First-principles data

We ran r²SCAN on SnTe2 (Pa-3) ((111) biaxial strain, ε = -1.5%) and found that its ΔE vs. the undeformed cell is 0.971 meV/atom and its avg. in-plane stress (+ = tension) is -0.284 GPa. We ran PBEsol on Sr2Zn3Al (P-6m2) (+2% biaxial (11-20) strain at constant perpendicular cell length) (remark: doubtful) and found that its ΔE vs. the undeformed cell is 5.128 meV/atom.